First-principles data

At the r²SCAN+rVV10 shifted to the HSE06 gap level, Rb3Sc3USe8 (R-3m) shows a computed absorption onset energy minus bandgap of 0.04 eV, an absorption threshold for vertical transitions at α = 10 μm⁻¹ of 3.92 eV, an absorption coefficient at 589 nm from direct transitions of 0.54 per μm and an ideal solar cell efficiency for a 0.5 μm thick absorber with direct absorption only of 18.7 %. According to r²SCAN shifted to the HSE06 gap, Sr4Bi2O9 (P21/c) has a computed absorption onset energy minus bandgap of 0.22 eV, an absorption threshold for vertical transitions at α = 10 μm⁻¹ of 3.03 eV, an absorption coefficient at 589 nm from direct transitions of 0.00 per μm and an ideal solar cell efficiency for a 0.5 μm thick absorber with direct absorption only of 10.7 %.